Simulation summary

At the r²SCAN+rVV10 level, the reaction HfCl4 → HfCl3* + Cl* at a full inhibitor layer of thiophene (bound by thiophene → C4H3S* + ½ H2; 4.7 per nm²), less one molecule per cell, on Cu(111) (clean surface) (simulation cell cross-section 1.48 nm²) (remark: an unconfirmed saddle; the inhibitors move aside, over an unknown barrier) shows a Bader charge of the reacting Cu atom at the transition state of 0.12 e, a Bader charge of the reacting Hf atom at the transition state of 2.34 e and a Bader charge of the reacting Cl atom at the transition state of -0.61 e.